Simulation summary

Ca3Zn3BiAs2H3 (space group R3, no. 146)
functional: PET-OMat-S (machine-learned potential)
second-order elastic constant C44: 29.15 GPa
Voigt-Reuss-Hill Poisson ratio ν_VRH: 0.259
longitudinal sound velocity vl (polycrystalline): 4.036 km/s
polycrystalline transverse sound velocity: 2.301 km/s
ΘD (elastic): 287.0 K

In3Ga2P4Sb (space group Cm, no. 8), [100], [010] shear strain component = +0.75%
functional: DFT-LDA
energy relative to the unstrained structure: 0.124 meV atom⁻¹
shearing stress: 0.219 GPa